Calculated properties

Formula	Space group	Functional	Volume per atom [Å³/atom]
Ba₇Sr₈SbO₃₂	#1	r²SCAN0	15.4
Pt₂TmB	#180	r2SCAN	15.9
Al₂S₃ (aluminium sulphide)	#166	vdW-DF-cx	18.3
Hf₂₃AuN₁₂	#25	r2SCAN	15.4